formula  symmetry  case  theory  result
copper aluminate spinel  -  +0.5% [111] uniaxial strain  PBEsol+DMFT  largest long-lived d-shell local moment in the paramagnetic state 0.946 μB; maximum instantaneous local moment of a d shell 0.975 μB
Mo₃VTe₈  Pmm2, orthorhombic  -  PBEsol+DMFT  largest long-lived d-shell local moment in the paramagnetic state 0.581 μB; maximum instantaneous local moment of a d shell 1.972 μB; quasiparticle mass renormalization 1.399
Hf2Co3Ni4  C2/m  -2.4% biaxial strain in the (010) plane, other dimensions held  PBEsol+DMFT  largest long-lived d-shell local moment in the paramagnetic state 0.441 μB; maximum instantaneous local moment of a d shell 1.484 μB; quasiparticle mass renormalization 1.652
NiIn₄  I4₁/a, tetragonal  -  PBEsol+DMFT  largest long-lived d-shell local moment in the paramagnetic state 0.046 μB; maximum instantaneous local moment of a d shell 0.956 μB; quasiparticle mass renormalization 1.079
NiIr₂Se₄  C2/m, monoclinic  -  PBEsol+DMFT  largest long-lived d-shell local moment in the paramagnetic state 0.453 μB; maximum instantaneous local moment of a d shell 1.047 μB; quasiparticle mass renormalization 1.662
CrB-type manganese monoboride  -  -  PBEsol+DMFT  largest long-lived d-shell local moment in the paramagnetic state 1.083 μB; maximum instantaneous local moment of a d shell 2.148 μB; quasiparticle mass renormalization 2.661
Zr₂V₂S₇Se  Cm, monoclinic  at the lattice parameters of Zr₂Sn₂S₇Se  PBEsol+DMFT  largest long-lived d-shell local moment in the paramagnetic state 1.448 μB; maximum instantaneous local moment of a d shell 2.103 μB
Fe₂Rh₃Ge  P3̄m1, trigonal  -  PBEsol+DMFT  largest long-lived d-shell local moment in the paramagnetic state 2.882 μB; maximum instantaneous local moment of a d shell 3.028 μB
L10 FePt  P4/mmm  -  PBEsol+DMFT  largest long-lived d-shell local moment in the paramagnetic state 2.662 μB; maximum instantaneous local moment of a d shell 2.866 μB
W3NbSe8  P-6m2  -  PBEsol+DMFT  largest long-lived d-shell local moment in the paramagnetic state 0.228 μB; maximum instantaneous local moment of a d shell 1.709 μB; quasiparticle mass renormalization 1.123
Hf₃V₂O₁₀  R3̄m, rhombohedral  -  PBEsol+DMFT  largest long-lived d-shell local moment in the paramagnetic state 1.031 μB; maximum instantaneous local moment of a d shell 1.556 μB
Ti2Co3Al  P4/mmm  -1.5% biaxial strain in the (001) plane  PBEsol+DMFT  largest long-lived d-shell local moment in the paramagnetic state 0.495 μB; maximum instantaneous local moment of a d shell 1.607 μB; quasiparticle mass renormalization 1.575
Cr₅Ir  P4/mmm, tetragonal  +3% biaxial (001) strain at constant perpendicular cell length  PBEsol+DMFT  largest long-lived d-shell local moment in the paramagnetic state 0.574 μB; maximum instantaneous local moment of a d shell 2.103 μB; quasiparticle mass renormalization 1.405
MnGa₂SbO₈  Cmmm, orthorhombic  15 GPa  PBEsol+DMFT  largest long-lived d-shell local moment in the paramagnetic state 2.212 μB; maximum instantaneous local moment of a d shell 2.622 μB
FeIr2  P21/m  -  PBEsol+DMFT  largest long-lived d-shell local moment in the paramagnetic state 1.128 μB; maximum instantaneous local moment of a d shell 2.137 μB; quasiparticle mass renormalization 1.874
CrTi₂HfN₄  R3m, rhombohedral  -  PBEsol+DMFT  largest long-lived d-shell local moment in the paramagnetic state 1.853 μB; maximum instantaneous local moment of a d shell 2.405 μB